## (110)-oriented Si slab with one Si-H bond per top atom, to which 1.6 HF per nm² is then added, recoil ejection of SiHF2 from the surface, SiHF₂ with 1 Si-Si bond to the surface given 4.869 eV of translational energy straight out along the normal, its Si starting 0.91 Å under the highest atom, single run in a 1.25 nm² cell at 0 K
r²SCAN molecular dynamics results
rise of the SiHF2 (at 14.8 fs): 0.540 Å
rise of the SiHF2 (at 29.8 fs): 1.02 Å
rise of the SiHF2 (at 47.8 fs): 1.52 Å
rise of the SiHF2 (at 70.3 fs): 2.01 Å
rise of the SiHF2 (at 103.3 fs): 2.51 Å